CdSe (cadmium(II) selenide) (P6_3/mmc); PBE+D3(BJ); VRH shear modulus G: 13.34 GPa; E_VRH: 36.94 GPa; E − E(P3221): 39.62 meV per atom [measured: CdSe (P63mc): shear modulus 15.3 GPa, Young's modulus 41 GPa (polycrystal, 298 K)]
tantalum tin telluride Ta3SnTe6 (P6_3/mcm); MACE-MPA-0 (machine-learned potential); VRH shear modulus G: 21.62 GPa; E_VRH: 53.57 GPa; elastic modulus C11: 84.47 GPa; elastic modulus C12: 18.11 GPa; elastic modulus C13: 20.67 GPa; elastic modulus C33: 38.91 GPa
Al2AsBi (P3m1); PBE+D3(BJ) (remark: doubtful); VRH shear modulus G: 27.10 GPa; E_VRH: 69.58 GPa; elastic modulus C11: 92.09 GPa; elastic modulus C12: 41.47 GPa; elastic modulus C13: 25.29 GPa; elastic modulus C33: 115.0 GPa
willemite-II trisilicon tetranitride; rev-vdW-DF2; VRH shear modulus G: 149.4 GPa; E_VRH: 372.9 GPa; elastic modulus C11: 364.7 GPa; elastic modulus C12: 188.0 GPa; elastic modulus C44: 212.4 GPa [measured: Si3N4 (hexagonal): Young's modulus 320 GPa (ceramic); Si3N4 (β, P63/m): shear modulus 123 GPa]
GeZr2O6 (C222); SevenNet-0 (machine-learned potential); VRH shear modulus G: 15.80 GPa; E_VRH: 44.35 GPa; ν_H: 0.404; longitudinal sound velocity v_l (polycrystalline): 5.913 km s⁻¹; transverse sound velocity v_t of the polycrystalline aggregate: 2.376 km s⁻¹; Θ_D (elastic): 281.1 K
ordered Sn0.0625Si0.4375Ge0.5 (P-4m2); GFN1-xTB (tight binding); VRH shear modulus G: 35.63 GPa; E_VRH: 92.24 GPa; elastic modulus C11: 128.9 GPa; elastic modulus C12: 38.21 GPa; elastic modulus C13: 57.55 GPa
In2GaAl3As6 (P3m1); PET-OMat-S (machine-learned potential); VRH shear modulus G: 32.56 GPa; E_VRH: 82.35 GPa; elastic modulus C11: 104.3 GPa; elastic modulus C12: 40.85 GPa; elastic modulus C13: 28.09 GPa; elastic modulus C33: 122.7 GPa
PdNiSn2 intermetallic (P-3m1); SevenNet-0 (machine-learned potential); VRH shear modulus G: 17.38 GPa; E_VRH: 49.48 GPa; elastic modulus C11: 117.2 GPa; elastic modulus C12: 99.36 GPa; elastic modulus C13: 95.67 GPa; elastic modulus C33: 158.3 GPa